First-principles data

* tetragonal Nb₂MoNi (P4/mmm), vanadium on the niobium site, 1 out of 16: DFT (PBEsol) average DOS within approximately ±0.4 eV of the Fermi level 0.870 states/eV per atom
* HfPd2Ag (P4/mmm): optB88-vdW average DOS within approximately ±0.4 eV of the Fermi level 0.359 states/eV per atom
* RhNi (I41/amd), (100) surface, 9.0 Å film: HSE06 hybrid DFT (remark: doubtful: a missing or small moment may come from starting with too little spin, or none) average DOS within approximately ±0.2 eV of the Fermi level 0.844 states/eV per atom
* tetragonal TiRuRhZn (P4mm), (110) facet, 4.3 Å thick: r2SCAN+SOC E_vac − E_F 4.60 eV
* monoclinic MgCd₄S₅ (Cm), chlorine on the sulfur site (site 2 of 5), 1 out of 15: DD-r2SCANH (remark: doubtful) total spin moment per cell 0.000 Bohr magnetons, largest local spin magnetic moment μ_spin 0.000 Bohr magnetons
* monoclinic Pd₃AuSn (C2/c), (001) facet, 6.9 Å thick: r2SCAN meta-GGA γ_surf 1.11 J m-2
* rhombohedral Li₂CaAg₂As₂ (R3̄m), neutral arsenic-on-silver antisite, supercell size: 28 atoms: MS-B86bl average DOS within approximately ±0.4 eV of the Fermi level 0.110 states/eV per atom
* TiNbC (R-3m): MGGAC average DOS within approximately ±0.4 eV of the Fermi level 0.617 states/eV per atom
* rhombohedral Cd₄ZnS₄Te (R3m), gold on the cadmium site (site 4 of 4), 1 out of 16: HSEsol (remark: doubtful) total spin moment per cell 0.000 Bohr magnetons, largest local spin magnetic moment μ_spin 0.045 Bohr magnetons
* alpha-LiBi, germanium on the bismuth site, 1 out of 16: AM05 (remark: doubtful: it includes the strain energy of another functional's geometry) ΔE_sub 0.65 eV
* orthorhombic VCr₃ (Cmcm), (001) facet, 8.1 Å thick: DFT (PBEsol) average DOS within approximately ±0.2 eV of the Fermi level 0.954 states/eV per atom
* tetragonal Sn₄SbAs₂ (I4̄2m), (101) facet, 10.5 Å thick: HSE12s average DOS within approximately ±0.2 eV of the Fermi level 0.478 states/eV per atom
* monoclinic Sc₆As₂PSb₂Bi (C2/m): r2SCAN meta-GGA ρ_calc 5.470 g/cm3, mean NN distance 2.776 Å, cell parameter a 17.60 Å, lattice constant b 3.979 Å, length of lattice vector c 8.094 Å, interaxial angle β in the conventional cell 104.6 deg
* orthorhombic TiNb₂Mo₃ (Cmm2), (010) facet, 11.3 Å thick: DFT (PBEsol) E_vac − E_F 4.60 eV
* monoclinic K₃NaAu₂As₂ (Pm): r2SCAN meta-GGA formation enthalpy -0.61 eV/atom
* tetragonal W₂MoGe₂Si₄ (I4mm), (110) facet, 4.6 Å thick: DFT (PBEsol) average DOS within approximately ±0.2 eV of the Fermi level 0.761 states/eV per atom
* triclinic Hf₄ZrSc₃Al₁₂ (P1): DFT (PBEsol) average DOS within approximately ±0.4 eV of the Fermi level 0.652 states/eV per atom, ΔE_mix vs. C2 HfZrAl₃ and C2 HfScAl₃ 4.873 meV per atom
* orthorhombic indium titanate (In₂TiO₅) (Cmcm), sulfur on the oxygen site (2-fold site), 1 out of 30: r2SCAN meta-GGA cell parameter a 3.985 Å, lattice constant b 10.57 Å, length of lattice vector c 10.36 Å, avg. dopant–NN distance (2 neighbors) 2.399 Å, relative variation of the volume per atom 2.228 %
* monoclinic Cs₂AuCuSe₂ (C2/m): SG4 (remark: doubtful) hole effective mass (harmonic mean over directions) 0.453 mₑ
* monoclinic Ta₂Ti₆Si₅Ge₃ (Pm), zirconium on the tantalum site (next to 3 Ge, 5 Si, 2 Ta and 2 Ti), 1 out of 4: HSE06 hybrid DFT average DOS within approximately ±0.4 eV of the Fermi level 0.384 states/eV per atom
* monoclinic Sr₂SnS₃ (C2/c), (001) facet, 11.9 Å thick: HSE06 hybrid DFT calculated smallest direct gap 2.644 eV
* monoclinic gallium(III) selenide (Ga₂Se₃) (C2/m): DFT-LDA electron effective mass m* 0.14 mₑ
* tetragonal Cd₂SnGeP₄ (I4̄), (100) facet, 11.6 Å thick: r2SCAN meta-GGA IP 5.14 eV
* monoclinic IrAg₂Zn₅ (C2/m), neutral silver-on-iridium antisite, supercell size: 32 atoms: HSE06 hybrid DFT average DOS within approximately ±0.4 eV of the Fermi level 0.243 states/eV per atom
* orthorhombic VBr₂I (Cmcm), selenium on the bromine site, 1 out of 16: r2SCAN+D3(BJ) (remark: doubtful: the cells may be in different spin or electronic states, so their differences needn't come from the stated change) cell parameter a 11.31 Å, lattice constant b 6.910 Å, length of lattice vector c 6.269 Å, relative variation of the volume per atom -0.362 %
* Gd2O3, (0001) film, about 12 Å thick, with Se for the outermost O: HSEsol IP 7.04 eV
* rhombohedral CsRbTc₂F₁₂ (R3̄m): r2SCAN meta-GGA reflectivity at 589 nm 7.180 %, refractive index at 589 nm 1.732, imaginary refractive index (589 nm) 0.000, refractive index at 193 nm 1.387, imaginary refractive index (193 nm) 0.013
* Hf5N4 (R-3m): r2SCAN meta-GGA cell parameter a 3.189 Å, length of lattice vector c 39.40 Å, ρ_calc 13.61 g/cm3, mean NN distance 2.247 Å, closest atom–atom distance 2.206 Å
* Lu3Al5O12 (Ia-3d): SevenNet-l3i5 (machine-learned potential) formation enthalpy -3.31 eV/atom
* triclinic Ag₂CdZn₃Ga₂S₈ (P1): DD-PBE0 calculated maximum gap around the Fermi energy 2.733 eV, calculated gap between the highest occupied and lowest unoccupied levels 2.733 eV
* Fe5Pd7 (C2/m): DFT (PBEsol) lowest zone-center optical phonon frequency (negative if imaginary) 42.46 cm⁻¹
* orthorhombic MgScNi (Cmcm), (001) facet, 5.7 Å thick: HSEsol (remark: doubtful: it includes the strain energy of another functional's geometry) γ_surf 1.39 J m-2